{"formula": "amorphous InGaZnO4 with a low mass density of 4.75 g cm⁻³", "case": "O atom (bonded to 1 In, 1 Ga and 1 Zn; 3.24 Å from the defect) at an O vacancy holding one H (charge -1; as H on metal; the missing O was bonded to 2 In and 1 Ga; nearest metals Ga at 1.8 Å, In at 2.2 Å, Zn at 2.7 Å, Ga at 3.0 Å and In at 3.2 Å)", "xc": "r2SCAN", "remark": "such values missed their lab check; a learned potential made the glass; it may ionize in a larger cell; metals trap two of the electrons, and in HSE06 such forms are almost never as stable as charge +1", "¹⁷O C_Q [MHz]": 3.42, "quadrupole asymmetry parameter η": 0.88}
{"formula": "LiRhGa2", "sg": "Fm-3m", "xc": "RPBE", "remark": "not checked against measurements", "resistivity–mean free path product, constant-λ approximation [×10⁻¹⁶ Ω m²]": 8.11}
{"formula": "individual Mo atom on a free-standing 1H-MoTe2 monolayer in which O occupies one Te site of the upper Te plane", "xc": "HSE06+rVV10 on r2SCAN+rVV10 geometries", "remark": "not checked against measurements", "penetration barrier through the sheet from the most stable site [eV]": 4.06}
{"formula": "(22-43) twin boundary in WC-type TaN", "xc": "r2SCAN", "remark": "not checked against measurements", "grain boundary energy [J/m2]": 3.346, "boundary excess volume Vxs per unit area [Å]": 0.80}